Relaxed structures from a DFT study of the aqueous cleavage of the Si-O bond of SiF3-OSiH3 (a cluster model of SiO2) by OH⁻; 1 further explicit water

They can include metastable forms and fragments. Learned potentials proposed many of the starting structures.

The reactants' complex (3 F, 6 H, 3 O and 2 Si atoms, charge -1, singlet), relaxed in B3LYP-D4 in a continuum of water:
14
pbc="F F F"
F 2.269 0.431 -1.506
Si 1.051 -0.582 -1.456
F 1.409 -1.718 -0.412
F 1.031 -1.298 -2.875
O -0.32 0.123 -1.168
Si -1.756 0.809 -0.7
O 1.458 0.753 1.662
O -0.45 -0.852 2.168
H -1.49 1.789 0.371
H -2.659 -0.264 -0.237
H -2.32 1.481 -1.89
H 1.75 1.14 2.5
H 0.343 -0.201 1.961
H -0.316 -1.61 1.582

The products' complex (3 F, 6 H, 3 O and 2 Si atoms, charge -1, singlet), relaxed in B3LYP-D4 in a continuum of water:
14
pbc="F F F"
F -0.926 2.02 2.326
Si -0.354 1.5 0.81
F 0.247 0.94 -0.687
F 1.189 1.6 1.372
O -0.296 -2.171 -0.277
Si 1.057 -2.056 -1.215
O -1.028 2.851 0.103
O -1.162 0.035 0.971
H 0.811 -1.337 -2.49
H 2.181 -1.401 -0.498
H 1.442 -3.454 -1.533
H -0.887 2.896 -0.854
H -0.632 -1.348 0.167
H -1.642 -0.075 1.805

An intermediate (3 F, 6 H, 3 O and 2 Si atoms, charge -1, singlet), relaxed in B3LYP-D4 in a continuum of water:
14
pbc="F F F"
F 1.483 0.269 1.535
Si 1.018 0.888 0.032
F 0.599 1.517 -1.522
F 2.51 0.535 -0.562
O -0.158 -0.294 -0.114
Si -1.263 -0.61 -1.307
O 0.716 2.364 0.744
O -0.427 -2.134 1.994
H -2.179 0.536 -1.517
H -0.599 -0.965 -2.583
H -2.05 -1.775 -0.835
H 0.412 3.038 0.119
H 0.195 -1.92 2.705
H -0.258 -1.448 1.311
